Computed values

| crystal | symmetry | functional | remark | result |
|---|---|---|---|---|
| monoclinic Zn2GaTi2N5 | #9 | DFT (r2SCAN) | - | energy of formation -0.96 eV/atom |
| SiGe(110) with a SrHfO3(001) overlayer | - | r²SCAN+rVV10 | - | work of separation 1.80 J/m²; shortest distance across 1.72 Å; interface dipole -1.63 eV |
| Immm CsO(011) on P-4m2 InGaAs2(112) [zincblende (110)] | - | r²SCAN+rVV10 with HSE06 band edges | - | valence offset (film less substrate) 0.350 eV; conduction offset (film less substrate) 3.02 eV |
| LuNbO4(010) covered by cubic ZnS(110) | - | r²SCAN+rVV10 with HSE06 band edges | - | valence offset (film less substrate) 2.51 eV; conduction offset (film less substrate) 0.706 eV |
| TeO2 on MoO3 | - | HSE06 with r²SCAN's spin-orbit shift | unreliable, as it has next to no gap | calculated lower sheet's gap 3.04 eV; calculated upper sheet's gap 3.67 eV |
| cubic TaRu2Be | #225 | DFT (r2SCAN) | - | density 12.04 g/cm³; energy above competing phases 64 meV/atom; cohesive energy 6.50 eV/atom; states at Fermi level 0.76 per eV per atom |
| Bi2Al4O9(100) with a ZnGa2O4(110) overlayer | - | r²SCAN+rVV10 | - | work of separation 1.26 J/m²; shortest distance across 1.86 Å; interface dipole 1.14 eV |
| trigonal Y3Co2Te2 | #164 | r²SCAN+rVV10 | - | density 6.28 g/cm³; energy above competing phases 15 meV/atom; cohesive energy 4.97 eV/atom; states at Fermi level 0.52 per eV per atom |
| delta-MoN | #186 | DFT (r2SCAN) | - | net moment 0.00 μB/atom |
| tetragonal BaCdAsF | #129 | r²SCAN+rVV10 | - | volume 23.0 Å³/atom |
| ScAlN2(110) [wurtzite (10-10)] with a La2SiO5(100) overlayer | - | r²SCAN+rVV10 | - | work of separation 1.53 J/m²; shortest distance across 1.84 Å; interface dipole -0.739 eV |
| tetragonal V2W2Os | #139 | DFT (PBEsol) | - | shear modulus 136 GPa; Young's modulus 354 GPa |